Computed values

gaseous PtMe2(PMe3), name: dimethyl(trimethylphosphine)platinum
functional: ωB97X-D3(BJ)
minimum center–ligand bond length r(Pt–C): 2.005 Å
longest Pt–C distance from the central atom to a ligand: 2.057 Å
interatomic distance d(Pt-P): 2.283 Å
angle C-Pt-C: 91 degrees
minimum C-Pt-P angle: 91 degrees
largest C–Pt–P bond angle: 178 degrees